Simulation summary

the gas-phase reaction SnH3(SMe) → SnH3 + SMe by r2SCAN-D4//PBE0-D3(BJ) (remark: not checked against measurements) => bond dissociation enthalpy at 298 K 269.6 kJ mol⁻¹
magnesium-doped ZrO₂, monoclinic P21/c polymorph, 3.12% cation-site substitution, 1.56% of O sites vacant as compensation, stress-free, Zr₃₁MgO₆₃ SQS supercell, one configuration by r2SCAN+rVV10 => average effective coordination number of Mg 5.7, average bond distance of Mg to its bonded neighbors 2.114 Å, average effective coordination number of Zr 6.6, average bond distance of Zr to its bonded neighbors 2.138 Å, average effective coordination number of O 3.4, average bond distance of O to its bonded neighbors 2.139 Å
single Hf atom on suspended graphene with a one-ring pore (six C atoms removed) and O substituted at its 6 rim sites by rev-vdW-DF2 on r2SCAN+rVV10 geometries (remark: the same calculation in r2SCAN+rVV10 missed its lab check; a lower state that displaces an atom of the sheet isn't counted) => adsorption energy at the most stable site, relative to the isolated atom (positive = bound) 5.19 eV, ΔE_min (ref. adatom on pristine sheet) -3.57 eV
surface-bound NH₃ on silicon-terminated NbSi₂(101̄2) by rev-vdW-DF2 => zero-point energy change on adsorption (ΔZPE) 0.11 eV, Bader charge on the adsorbate (net) 0.05 e, adsorption-induced work function change at a coverage of one adsorbate per 1.53 nm² -0.59 eV, harmonic ν_max of the adsorbate 3437 cm⁻¹
pristine Cu(111), intact adsorbed BH3, surface coverage 1.14 nm⁻² by r2SCAN on r2SCAN+rVV10 geometries => work function of the adsorbate-covered surface 4.86 eV
pristine Mo(110), surface Mo atom (bonded to 10 Mo, and to C of the adsorbate; 0.1 Å above the adsorbate-free surface's top heavy atom; one of 2 alike) beside intact adsorbed C2H4, surface coverage 0.89 nm⁻² by RPBE ΔSCF on r2SCAN+rVV10 geometries (remark: at best metastable, as a reacted form is lower) => Mo 3d5/2 core-level binding energy relative to E_F (calibrated against one experimental peak) 227.77 eV, binding energy offset of the molybdenum 3d5/2 photoemission peak from the substrate's own peak -0.13 eV
the coincidence interface of Ru(0001) with N-terminated TiN(111), matched at 16:13 surface cells, rotated by 13.9°, TiN strained by 0.3% and 0.3% by RPBE (remark: not checked against measurements; an idealized interface; its electronic or magnetic state is unsure) => W_sep, cleavage plane in Ru behind its interfacial layer 4.90 J m-2
CH₃NCH₂ adsorbed on the Ni/Si-terminated NiSi(111) surface by detailed balance with unit sticking on optB88-vdW//rev-vdW-DF2 (remark: the same calculation in rev-vdW-DF2 missed its lab check on binding energies) => desorption rate constant at 200 °C, log10(k/s⁻¹) -6.5, desorption rate constant at 300 °C, log10(k/s⁻¹) -2.2, desorption rate constant at 400 °C, log10(k/s⁻¹) 0.8
gaseous CH2CN, name: cyanomethyl radical by ωB97M-V//ωB97X-D3(BJ) (remark: not checked against measurements) => vertical ionization potential 10.21 eV, EA_vert 1.52 eV, anion vertical electron detachment energy (VEDE) 1.64 eV
bare W(110), reaction [C6H4N3]H* + Hf(NMe2)4 → [C6H4N3]Hf(NMe2)3* + HNMe2 (Hf(NMe2)4 = tetrakis(dimethylamido)hafnium) at a full inhibitor layer of benzotriazole (bound by benzotriazole → C6H5N3*; 2.0 per nm²), 1.48 nm² cell, gas at 10 Pa by transition-state theory on optB88-vdW//r2SCAN+rVV10 (remark: not checked against measurements; with estimated vibrations) => k_B T² d ln k/dT for the reaction from the adsorbed state at 250 °C 0.22 eV, log10(k/s⁻¹) from the adsorbed state at 250 °C 6.4, log10(k_rev/s⁻¹) at 250 °C 5.2, Arrhenius-form activation energy for release of the gaseous product from the surface at 250 °C 0.79 eV, 250 °C desorption rate constant of the gaseous product, as log10(k/s⁻¹) 10.6, log10 of the reaction probability per impingement at T = 250 °C -1.8
monoclinic zirconia, Coᵢ by r2SCAN with HSE06 band edges (remark: a lower state may be missing) => E_ZPL (hole capture, initial charge +1) 3.06 eV, Franck–Condon shift for hole capture at charge +1 1.09 eV, mean phonon energy of the q → q + 1 hole-capture transition with q = +1 63 meV, lower-bound Huang-Rhys factor for capture of a hole by the defect with charge +1 17.5, ΔE_b (classical, nonradiative hole capture, q = +1) 0.89 eV, PL FWHM (300 K, hole capture, initial charge +1) 0.67 eV
low-density amorphous InGaZnO₄ (4.75 g/cm³), Ga atom (bonded to 4 O; 2.38 Å from the defect) at interstitial H (charge -1; as a hydroxyl; nearest metals Ga at 2.4 Å, In at 2.5 Å, Zn at 2.7 Å, In at 2.9 Å and In at 3.0 Å) by r2SCAN (remark: such values missed their lab check; a learned potential made the glass; metals trap two of the electrons, and in HSE06 such forms are almost never as stable as charge +1; the sign means little, as η is near 1) => C_Q(⁷¹Ga) 19.6 MHz, η (EFG) 0.93
atomic H adsorbed on TiN(111), with a full layer of O in the places of the next N, and H on one O in three, coverage of 1.08 nm⁻² by rev-vdW-DF2 (remark: an idealized termination; at best metastable, as a reacted form is lower in r2SCAN+rVV10) => closest bonding distance of adsorbate H to surface O 0.97 Å
beta-silicon nitride (P6₃/m, hexagonal), Hᵢ-C_Si pair, charge 0, spin 1/2, about Cs symmetry, nucleus: Si with 4 N at 1.72 to 1.77 Å, 2.79 Å from the atom with the most spin, mean of 2 alike by r2SCAN on HSE06 geometries (remark: this charge is never the stable one) => atomic spin population (Voronoi partitioning) 0.012 electrons
an isolated pair of neutral V and Pb atoms, lowest electronic state found by scalar-relativistic r2SCAN => highest occupied orbital eigenvalue ε_H at 2.2 Å -4.11 eV, highest occupied orbital eigenvalue ε_H at 2.4 Å -3.92 eV
a single Rh adatom at a B step (with a triangular microfacet), with Ru in every second site of its edge, of Rh(111) by PBEsol (remark: the added element's arrangement is assumed) => adatom energy at the step bottom relative to the terrace -1.161 eV